r2SCAN+U predicts that MnVP2O7 (C2) has a quadrupole coupling size (V) of 1.62 MHz, a highest NQR line (V) of 0.340 MHz, a field gradient Vzz (P) of 6.43 ×10²¹ V/m² and a field gradient's asymmetry (P) of 0.09.

r2SCAN predicts that tetragonal Cr$_{2}$Ni$_{9}$Sb (P4/mmm) has a permittivity at 633 nm (ε1) of -8.8 and a permittivity at 633 nm (ε2) of 27.